DFT results

Within TPSS, BaSn (space group R-3m) (remark: doubtful: it includes the strain energy of another functional's geometry) is found to have an energy per atom referenced to the P63/mmc structure of 170.2 meV per atom.

Within DFT-HSE06, LiBa2O6I (space group Fm-3m) is found to have a calculated VBM–CBM gap of 4.42 eV.

Y2TaCo2 (space group Immm) was studied in DFT-r2SCAN, where its atomic volume equals 19.2 Å3/atom.

Within vdW-DF-cx, CaTl2Se2O8 (space group R-3m) is found to have an effective mass of electrons of 1.05 m₀.